{"compound": "Pt2ScY", "space_group": "P21/m, No. 11", "system": "Co on the Pt site (10-fold site), on 1 of 16 sublattice sites", "method": "r²SCAN", "substitution energy E_sub [eV]": 2.8}
{"compound": "V3Mo", "space_group": "Cmcm", "system": "(010) surface, 12.6 Å film", "method": "EV93", "work function φ [eV]": 4.2}